Computed values

compound; symmetry; theory; result
3R-NbS2; R3m; optB88-vdW; "density of states within about 0.2 eV of the Fermi level 0.978 states/eV per atom; mean Fermi velocity 2.119 10⁵ m/s"
HgPb3S2Se2; #25; DFT-LDA; density of states within about 0.2 eV of the Fermi level 0.106 states/eV per atom
Sc3RhAl3Si2; P-62m; vdW-DF2; density of states within about 0.2 eV of the Fermi level 0.361 states/eV per atom
V2Ru3; #139; GGA-PBEsol; "density of states within about 0.2 eV of the Fermi level 0.894 states/eV per atom; shear modulus (Hill average) 103.4 GPa; Young's modulus (Hill average) 274.7 GPa; elastic constant C11 399.5 GPa; elastic constant C12 201.1 GPa; elastic constant C13 204.4 GPa"